Simulation summary

In<sub>2</sub>CdGeSe<sub>4</sub> (I-42m)
functional: MACE-MPA-0 (machine-learned potential)
atomic volume: 27.9 Å³ per atom

Co<sub>2</sub>ZnGe (P4/mmm), (110) surface, 6.0 Å film
functional: v2-sregTM
work function: 4.81 eV